DFT results

Task: estimate the PBE result for GePbCSn (P3m1).
Answer: a 3.660 Å, unit-cell parameter c 16.24 Å, density 7.234 g/cm^3 and ⟨dNN⟩ 2.465 Å

Q: What does PBEsol give for Fe3AlH (Pm-3m) (-1.6% uniaxial strain along [110])?
A: The volume is 9.6 Å3/atom.

Q: What does PBE give for a two-dimensional crystal of VCl₃ (under an in-plane biaxial strain of +1.2%)?
A: The average DOS within approximately ±0.2 eV of the Fermi level is 0.768 states/eV per atom, the spin polarisation of the electronic states near the Fermi level is 100 %, the largest local spin magnetic moment μ_spin is 1.918 μ_B, the ΔE vs. the undeformed cell is 0.171 meV atom⁻¹ and the average in-plane stress σ2D (+ tensile, − compressive) is 0.412 N/m.

Q: What does PBE give for GdV2Ge2 (I4/mmm) (on the lattice of GdMn2Ge2)?
A: The average DOS within approximately ±0.2 eV of the Fermi level is 0.582 states/eV per atom, the spin polarisation of the electronic states near the Fermi level is 6.96 % and the largest local spin magnetic moment μ_spin is 6.815 μ_B.